Within PBE+D3(BJ), Al4SSe2Te in P3m1, trigonal (remark: without LO-TO splitting) is found to have a highest Γ-point phonon frequency of 461 1/cm.